r2SCAN+rVV10 gives Hf single atom + V_Se(top) in free-standing InSe monolayer (remark: this method missed its lab check; the atom pulls one of the sheet's from its place; a lower state that displaces an atom of the sheet isn't counted) an E_bind at the most favourable binding site, free-atom reference, positive when bound of 5.57 eV, an energy at the most stable site relative to bulk Hf of 1.11 eV and a relative energy of the deepest site (zero: adatom on pristine sheet) of -0.92 eV.
r2SCAN+rVV10 predicts that Au adatom on freestanding h-BN monolayer with a B vacancy, biaxially stretched by 4% (remark: this method missed its lab check) has an E_bind at the most favourable binding site, free-atom reference, positive when bound of 4.26 eV, a saddle-point energy for passing through, measured from the free-atom limit of -3.62 eV, an energy at the most stable site relative to bulk Au of -0.44 eV, a relative energy of the pass-through transition state (zero: Au atom in its bulk) of 0.20 eV, a relative energy of the deepest site (zero: adatom on pristine sheet) of -3.63 eV and an energy at the top of the pass-through path measured from the adatom state on the pristine monolayer of -2.99 eV.
r2SCAN meta-GGA gives the Ta-Cl complex formed by replacing two Cu atoms with one Ta and one Cl in Cu (Fm-3m, cubic) (108-site supercell, 4.58 Å apart, on lattice sites 4.37 Å apart, sharing 2 host neighbours) (remark: this method missed its lab check on indium's pairs in Cu and Ag; the interaction reaches far, so further shells and periodic images may matter) an E_bind (> 0 attractive, < 0 repulsive) of 0.079 eV.
r2SCAN+rVV10 predicts that Li single atom + V_S(top) + V_S(bottom), nearest pair, in free-standing 1T-SnS2 monolayer (remark: this method missed its lab check) has an E_bind at the most favourable binding site, free-atom reference, positive when bound of 2.83 eV, a saddle-point energy for passing through, measured from the free-atom limit of -1.52 eV, an energy at the most stable site relative to bulk Li of -1.21 eV, a relative energy of the pass-through transition state (zero: Li atom in its bulk) of 0.10 eV, a relative energy of the deepest site (zero: adatom on pristine sheet) of -0.07 eV and an energy at the top of the pass-through path measured from the adatom state on the pristine monolayer of 1.24 eV.
rev-vdW-DF2 on r2SCAN+rVV10 geometries gives one Na adatom on free-standing monolayer 1H-MoS2 with a 21.8° pentagon-heptagon tilt boundary containing S-S bonds (remark: the same calculation in r2SCAN+rVV10 missed its lab check) an E_bind at the most favourable binding site, free-atom reference, positive when bound of 2.25 eV, a saddle-point energy for passing through, measured from the free-atom limit of 0.89 eV, a relative energy of the deepest site (zero: adatom on pristine sheet) of -1.06 eV and an energy at the top of the pass-through path measured from the adatom state on the pristine monolayer of 2.08 eV.
HSE06+rVV10 on r2SCAN+rVV10 geometries gives one Zr atom on free-standing pristine monolayer 1T-ZrS2 (remark: the same calculation in r2SCAN+rVV10 missed its lab check; may not be converged) an E_bind at the most favourable binding site, free-atom reference, positive when bound of 5.57 eV and a saddle-point energy for passing through, measured from the free-atom limit of -3.05 eV.
HSE06+rVV10 on r2SCAN+rVV10 geometries predicts that K adatom on a free-standing 1T-HfS2 monolayer containing a single top-layer S vacancy (remark: the same calculation in r2SCAN+rVV10 missed its lab check; a site away from the opening is lower) has an E_bind at the most favourable binding site, free-atom reference, positive when bound of 2.50 eV and a relative energy of the deepest site (zero: adatom on pristine sheet) of 0.16 eV.
HSE06+rVV10 on r2SCAN+rVV10 geometries gives one Li atom on free-standing graphene with a single C vacancy, at 2% biaxial tension (remark: the same calculation in r2SCAN+rVV10 missed its lab check) an E_bind at the most favourable binding site, free-atom reference, positive when bound of 3.17 eV and a saddle-point energy for passing through, measured from the free-atom limit of -0.82 eV.
rev-vdW-DF2 on r2SCAN+rVV10 geometries predicts that individual Ni atom on a free-standing graphene membrane with one C vacancy, its 3 undercoordinated neighbours replaced by N (remark: the same calculation in r2SCAN+rVV10 missed its lab check) has an E_bind at the most favourable binding site, free-atom reference, positive when bound of 4.52 eV, a saddle-point energy for passing through, measured from the free-atom limit of -3.53 eV, a relative energy of the deepest site (zero: adatom on pristine sheet) of -3.01 eV and an energy at the top of the pass-through path measured from the adatom state on the pristine monolayer of -2.02 eV.
r2SCAN+rVV10 gives single Sb atom on freestanding monolayer h-BN with a divacancy (remark: this method missed its lab check) an E_bind at the most favourable binding site, free-atom reference, positive when bound of 5.79 eV, a saddle-point energy for passing through, measured from the free-atom limit of -4.32 eV, an energy at the most stable site relative to bulk Sb of -3.00 eV, a relative energy of the pass-through transition state (zero: Sb atom in its bulk) of -1.53 eV, a relative energy of the deepest site (zero: adatom on pristine sheet) of -5.63 eV and an energy at the top of the pass-through path measured from the adatom state on the pristine monolayer of -4.16 eV.
PBEsol on rescaled r2SCAN geometries gives the B-O pair (interstitial B and interstitial O) in Al (Fm-3m) (108-site supercell, 3.22 Å apart, sharing 1 host neighbour, B beside 6 Al, O beside 4 Al) (remark: not checked against measurements; takes r2SCAN's k-mesh correction, which is too large for this functional) an E_bind (> 0 attractive, < 0 repulsive) of 0.148 eV.
r2SCAN+rVV10 gives individual Mn atom on a free-standing graphene membrane with one C vacancy, its 3 undercoordinated neighbours replaced by N (remark: this method missed its lab check) an E_bind at the most favourable binding site, free-atom reference, positive when bound of 4.24 eV, a saddle-point energy for passing through, measured from the free-atom limit of -1.78 eV, an energy at the most stable site relative to bulk Mn of -0.79 eV, a relative energy of the pass-through transition state (zero: Mn atom in its bulk) of 1.67 eV, a relative energy of the deepest site (zero: adatom on pristine sheet) of -3.83 eV and an energy at the top of the pass-through path measured from the adatom state on the pristine monolayer of -1.37 eV.
rev-vdW-DF2 on r2SCAN+rVV10 geometries gives single Hf atom on freestanding 1H-phase MoS2 monolayer with two S vacancies on opposite faces at nearest sites (remark: the same calculation in r2SCAN+rVV10 missed its lab check) an E_bind at the most favourable binding site, free-atom reference, positive when bound of 6.17 eV, a saddle-point energy for passing through, measured from the free-atom limit of -2.24 eV, a relative energy of the deepest site (zero: adatom on pristine sheet) of -3.56 eV and an energy at the top of the pass-through path measured from the adatom state on the pristine monolayer of 0.38 eV.
rev-vdW-DF2 on r2SCAN+rVV10 geometries gives an isolated O atom on free-standing pristine single-layer 1H-MoS2 (remark: barely checked against measurements) a BE at the most stable site (vs. gas-phase atom, positive if bound) of 3.62 eV and an energy relative to ½ O2 (at its deepest site) of -0.56 eV.
RPBE on r2SCAN+rVV10 geometries gives one Ru atom on free-standing monolayer 1H-WS2 with one W vacancy (remark: the same calculation in r2SCAN+rVV10 missed its lab check) an E_bind at the most favourable binding site, free-atom reference, positive when bound of 9.29 eV, a saddle-point energy for passing through, measured from the free-atom limit of -4.51 eV, a relative energy of the deepest site (zero: adatom on pristine sheet) of -7.36 eV and an energy at the top of the pass-through path measured from the adatom state on the pristine monolayer of -2.58 eV.
RPBE on rev-vdW-DF2 geometries predicts that single Ru atom on free-standing monolayer 1H-TaS2 with a single Ta vacancy (remark: the same calculation in r2SCAN+rVV10 missed its lab check) has an E_bind at the most favourable binding site, free-atom reference, positive when bound of 10.48 eV and a relative energy of the deepest site (zero: adatom on pristine sheet) of -6.38 eV.